r²SCAN-D4//ωB97X-D3(BJ) run on gas-phase ion-pair formation e⁻ + Ti(NMe2)2(OH)2 → Ti(NMe2)(OH)2⁻ + NMe2⁺ (rearranged) + e⁻ (remark: not checked against measurements; a ground state's spin is unsure) finished: thermochemical onset at 0 K = 9.05 eV
r²SCAN ΔSCF run on CdTe, F_Te–V_Cd center, charge +1, atom: Te with 1 Te at 2.81 Å and 2 Cd at 2.87 to 2.91 Å, 2.2 Å from the defect (remark: such values missed their lab check, which had only other elements) finished: initial-state Te 3d binding-energy shift with respect to the pristine crystal = 0.77 eV